First-principles data

| Crystal | Case | Theory | Remark | Result |
|---|---|---|---|---|
| amorphous SiO2 with 4.1 OH per nm² | reaction O-H* + Hf(NMe2)4 → O-Hf(NMe2)3* + HNMe2 (Hf(NMe2)4 = tetrakis(dimethylamido)hafnium) at a full inhibitor layer of (dimethylamino)dimethyl(octyl)silane (bound by SiMe2(nOct)(NMe2) + H* → SiC10H23* + C2H7N; 2.8 per nm²), 1.45 nm² cell | rev-vdW-DF2//r2SCAN+rVV10 | not checked against measurements; one patch of a glass that a learned potential made; the slab has a lower form | ΔE<sub>r</sub> for forming the adsorbed products from the non-interacting reactants 2.09 eV |
| bare copper(111) | reaction HfCp(NMe2)3 → Hf(C5H5)(NMe2)2* + NMe2* (HfCp(NMe2)3 = (cyclopentadienyl)tris(dimethylamido)hafnium) at a full inhibitor layer of butanoic acid (bound by nPrCOOH → C4H7O2* + ½ H2; 6.1 per nm²), 1.48 nm² cell, gas at 10 Pa | transition-state theory on rev-vdW-DF2//r2SCAN+rVV10 | not checked against measurements; a structure isn't fully relaxed; a surface atom is drawn up, over an unknown barrier; from a constrained structure, not a true saddle; its electronic state is in doubt; with estimated vibrations | lg(k/s⁻¹) for the reaction starting from the adsorbed state, 250 °C -23.7 |
| a-HfO<sub>2</sub> with 6.7 F/nm² | reaction F* + Hf(NEtMe)4 → NEtMe* + HfF(NEtMe)3 (Hf(NEtMe)4 = tetrakis(ethylmethylamido)hafnium), 1.19 nm² cell, gas at 10 Pa | transition-state theory on ωB97M-V//r2SCAN+rVV10 | r2SCAN+rVV10 missed its lab check on sticking probabilities; a higher saddle may lie on the way; crowded by its periodic images; one patch of a glass that a learned potential made; the product can fall back, so it assumes a further step that takes 1 s; the slab has a lower form | log10 of the net turnover frequency in s⁻¹ at 150 °C, neglecting competing reactions -4.3; log10 of the net turnover frequency in s⁻¹ at 250 °C, neglecting competing reactions -2.1; log10 of the net turnover frequency in s⁻¹ at 350 °C, neglecting competing reactions 1.8; log10 of the net turnover frequency in s⁻¹ at 450 °C, neglecting competing reactions 3.9 |
| amorphous Al<sub>2</sub>O<sub>3</sub> with 7.2 OH per 100 Å² of surface | reaction C4H7O2* + H2 → nPrCOOH + H* at a full inhibitor layer of butanoic acid (bound by nPrCOOH + OH* → C4H7O2* + H2O; 4.5 per nm²), 1.11 nm² cell | rev-vdW-DF2//r2SCAN+rVV10 | r2SCAN+rVV10 missed its lab check on layers' densities and losses; a higher saddle may lie on the way; one patch of a glass that a learned potential made; the reference surface relaxed to a lower form; the slab has a lower form | energy barrier with respect to the adsorbed state 1.91 eV; TS energy relative to separated reactants 1.83 eV |
| TiN(111) terminated by a full O overlayer where the next N plane would sit, with one H per three O | Mo(C6H6)2 adsorbed, 0.93 nm² cell, gas at 10 Pa | transition-state theory on rev-vdW-DF2//r2SCAN+rVV10 | not checked against measurements; a structure isn't fully relaxed | log₁₀ of the equilibrium fractional surface coverage of the undissociated molecule at 250 °C, reactions excluded -5.1 |
| bare W(110) | reaction MoOF4 → MoF4* + O* at a full inhibitor layer of butanethiol (bound by BuSH → C4H9S* + ½ H2; 6.1 per nm²), 1.48 nm² cell, gas at 10 Pa | transition-state theory on rev-vdW-DF2//r2SCAN+rVV10 | not checked against measurements; from a constrained structure, not a true saddle; the adsorbed precursor is ionized, so this holds only at about one per cell; the inhibitors move aside, over an unknown barrier; the top may be a constrained point on the way into the layer; with estimated vibrations | log10 of the net turnover frequency in s⁻¹ at 250 °C, neglecting competing reactions -11.1; log10 of the net turnover frequency in s⁻¹ at 400 °C, neglecting competing reactions -8.6; log10 of the net turnover frequency in s⁻¹ at 550 °C, neglecting competing reactions -7.0 |
| Ru(0001) surface covered by a quarter monolayer of oxygen on hcp sites in a (2×2) pattern | reaction MoCl5 → MoCl4* + Cl* at a full inhibitor layer of (dimethylamino)trimethylsilane (bound by SiMe3(NMe2) → SiC3H9* + C2H6N*; 1.1 per nm²), 1.76 nm² cell, gas at 10 Pa | transition-state theory on rev-vdW-DF2//r2SCAN+rVV10 | not checked against measurements; the inhibitors move aside, over an unknown barrier; the product can fall back, so it assumes a further step that takes 1 s; with estimated vibrations | log10 of the net turnover frequency in s⁻¹ at 250 °C, neglecting competing reactions 3.7; log10 of the net turnover frequency in s⁻¹ at 400 °C, neglecting competing reactions 3.1; log10 of the net turnover frequency in s⁻¹ at 550 °C, neglecting competing reactions 2.7 |
| bare Ru(0001) versus amorphous Si2N2O with 1.7 NH2, 3.4 OH and 3.4 NH per nm² | initial uptake of bis(cyclopentadienyl)ruthenium with no inhibitor, precursor at 10 Pa | transition-state theory on optB88-vdW//r2SCAN+rVV10 (no better than guessing on published processes) | r2SCAN+rVV10 missed its lab check on sticking probabilities; first steps on ideal surfaces, not a film's selectivity; one patch of a glass that a learned potential made; the slab has a lower form; this approach missed its lab check on selectivity; uptake on Ru(0001) may be too high | lg of the substrate-to-substrate uptake rate ratio, Ru(0001) divided by Si<sub>2</sub>N<sub>2</sub>O, T = 250 °C 17.9; lg of the substrate-to-substrate uptake rate ratio, Ru(0001) divided by Si<sub>2</sub>N<sub>2</sub>O, T = 350 °C 14.9 |
| bare platinum(111) | reaction [C4H10O3P]* + Ru(tmm)(CO)3 → [C4H10O3P]Ru(tmm)(CO)2* + CO (Ru(tmm)(CO)3 = tricarbonyl(trimethylenemethane)ruthenium) at a full inhibitor layer of butylphosphonic acid (bound by BuPO3H2 → PC4H10O3* + ½ H2; 4.8 per nm²), less one molecule per cell,, 1.67 nm² cell | r2SCAN+rVV10 | not checked against measurements; the reference layer relaxed to a lower form | ΔE<sub>r</sub> for forming the adsorbed products from the non-interacting reactants 0.88 eV; reaction energy to the fully separated products, referenced to the separated reactants 1.10 eV |
| bare c-TaN(100) (distorted) | reaction BuSH → SBu* + H* (by S-H scission, on the surface's metal atoms; BuSH = butanethiol), 1.54 nm² cell | RPBE//r2SCAN+rVV10 | r2SCAN+rVV10 missed its lab check on barriers; a structure isn't fully relaxed; its electronic state is in doubt; the ideal slab's distortion is peculiar to this cell | energy barrier with respect to the adsorbed state 0.11 eV; TS energy relative to separated reactants 0.11 eV |
| β-Si3N4(0001) with 6.0 OH and 6.0 NH per nm², carrying the product of O-H* + Ru(cymene)(chd) → O-Ru(cymene)(chd·H)* | reaction Ru(cymene)(chd·H)* + H2 → Ru(chd·H)(H2)* + cymene, 1.50 nm² cell, gas at 10 Pa | transition-state theory on HSE06-D3(BJ)//r2SCAN+rVV10 | not checked against measurements; a lower path may exist; from a constrained structure, not a true saddle; the slab has a lower form; with estimated vibrations | log10 of the net turnover frequency in s⁻¹ at 150 °C, neglecting competing reactions -10.8; log10 of the net turnover frequency in s⁻¹ at 250 °C, neglecting competing reactions -7.7; log10 of the net turnover frequency in s⁻¹ at 350 °C, neglecting competing reactions -5.7; log10 of the net turnover frequency in s⁻¹ at 450 °C, neglecting competing reactions -4.2 |